First-principles data

N-substituted o-ZrO2 (Pca2₁, polar) with N on 3.12% of anion sites and compensating vacancies on 1.56% of O sites ((111)-oriented film, -2% biaxial strain, Zr32O61N2 supercell) was studied in r²SCAN+rVV10, where its crystal volume per cation-sublattice site equals 33.33 Å³, its mean displacement of the anions along the polar axis from the cubic fluorite positions equals 0.279 Å and its mean biaxial stress (tension positive) equals -7.6 GPa.

Within r²SCAN+rVV10, zinc-blende-type GaN alloyed with Lu at a cation fraction of 50% (zero stress, one Ga24Lu24N48 special quasirandom structure (SQS)) is found to have a crystal volume per cation-sublattice site of 27.48 Å³.

Within r²SCAN+rVV10, AlN in the wurtzite structure ((0001) growth plane, -3% biaxial strain) is found to have a crystal volume per cation-sublattice site of 19.82 Å³, a lattice constant ratio (c/a) of 1.677, a u_avg (wurtzite internal parameter) of 0.3735 and a mean biaxial stress (tension positive) of -16.6 GPa.

Ce-doped polar orthorhombic Hf0.5Zr0.5O2 (Pca2₁) with Ce on 6.25% of cation sites ((001) film, -3% biaxial strain, Hf15Zr15Ce2O64 SQS cell, homogeneous polarization switching via Pbcm with O crossing the cation planes) was studied in r²SCAN+rVV10, where its volume per cation site (TS) equals 32.59 Å³ and its calculated energy band gap (at the transition state) equals 2.4 eV.